DFT results

crystal  space group  method  E − E(P4/ncc) [meV per atom]
WO3  No. 113  MACE-MPA-0 (machine-learned potential)  0.060